Calculated properties

| Formula | Space group | System | Functional | Remark | Work function φ [eV] |
|---|---|---|---|---|---|
| Fe3Al2(100) | Fdd2, No. 43 | 8.6 Å film | PBEsol | doubtful: the cells may differ in a second way, such as a distortion that only some of them made, so their differences needn't come from the stated change | 4.71 |